Crystal, Symmetry, Theory, Result
cubic IrRhSc₂, Fm-3m, r2SCAN, 450 nm reflectance 31 %; 550 nm reflectance 49 %; 633 nm reflectance 64 %; 650 nm reflectance 66 %
monoclinic Co₂P₂O₇·2H₂O, P2₁/c, r²SCAN+U, Pugh's ratio B/G 1.93; longitudinal speed of sound 6.08 km/s; S-wave velocity V_S 3.37 km/s; Debye velocity 3.75 km/s; characteristic Debye temperature Θ 526 K; minimum lattice thermal conductivity κ_min 1.6 W/(m K)